{"formula": "rhombohedral Al4ZrN5", "sg": "R3m, #160", "xc": "r2SCAN", "cell volume per atom [Å^3/atom]": 10.9}
{"formula": "tetragonal BaMg2P2", "sg": "I4/mmm, #139", "xc": "r2SCAN", "cell volume per atom [Å^3/atom]": 24.1}